formula; symmetry; case; method; remark; result
La2Au7Al3; P2/m, no. 10; Pb_Al defect (next to 2 Al and 6 Au), substitution level 1/6; r2SCAN; -; substitution energy 0.89 eV
Co3Ni3Cu4; P3m1; Zn substituting for Ni (next to 6 Co and 6 Ni), 16.7% Zn; BEEF-vdW; -; "density of states within about 0.4 eV of the Fermi level 0.819 states/eV per atom; spin polarisation near the Fermi level -47.05 %; net spin moment of the cell 11.56 μB; largest spin moment on one atom 1.734 μB"
MgAg2I4; I-42m, no. 121; -; PBEsol; -; "hole mass (harmonic mean over directions) 0.578 m_e; shear modulus (Hill average) 5.78 GPa; Young's modulus (Hill average) 15.24 GPa; elastic constant C11 18.89 GPa; elastic constant C12 10.76 GPa; elastic constant C13 12.28 GPa"
Cd4Hg3S6Se; R3m, no. 160; V_S^{0} defect (site 1 of 6), 42-atom host supercell, chemical potentials taken from the elemental phases; HSE06; doubtful: it includes the strain energy of another functional's geometry; formation energy 3.00 eV